DFT results

Within DFT-r2SCAN, Rh5Pt4 in I4/mmm is found to have an E_form of -0.02 eV atom⁻¹. Ruddlesden–Popper Ba₃Zr₂O₇ was studied in HSE06 with spin-orbit coupling where it matters, over all directions, where its me* equals 0.54 m₀. BaGa₂O₄ (barium gallate) in P2₁ was studied in DFT-HSE06, where its calculated direct band gap equals 4.95 eV. YHf₂N₃(101̄2) in P3̄m1 was studied in RPBE, where its adsorption energy of atomic oxygen at the GGA-RPBE level equals -1.188 eV. ScTiP in P4/nmm was studied in r²SCAN+rVV10 (remark: the magnetic order is undecided), where its net magnetic moment μ equals 0.14 Bohr magnetons per atom. Within r²SCANh, Be₈Cd₈Sn₁₆BiP₃₁ in P1 is found to have a calculated bandgap of 1.45 eV. Interstitial Fe in ScHf3N4 in Pm-3m was studied in DFT-r2SCAN (remark: sensitive to the k-mesh), where its binding energy of a single interstitial Fe atom equals -7.07 eV. Within DFT-r2SCAN, TiGe in P2₁3 is found to have an E_form of -0.46 eV atom⁻¹. Within DFT-r2SCAN, Zr₂Cr₄Si₅(121) in Ibam is found to have a work function Φ of 3.68 eV. Within r²SCAN+rVV10, Sc₃SbSe₂ in P3̄m1 is found to have an E_form of -1.59 eV atom⁻¹. Pt₂Cd(210) in Fd3̄m was studied in r²SCAN+rVV10, where its surface energy equals 1.53 J m-2. Within DFT-r2SCAN, Au as a dilute alloying solute in TaRu₇ in P6̄m2 is found to have a gold heat of solution of 0.49 eV, a gold solution energy E_sol at saturation of 0.49 eV and a lattice volume change per dissolved gold atom of 2.8 Å3.